copper in Fm-3m, #225, interstitial O paired with W substituting for Cu, 108-atom host supercell / RPBE on rescaled r²SCAN geometries (remark: not checked against measurements) / binding energy (most stable structure identified, positive for attraction and negative for repulsion): 0.726 eV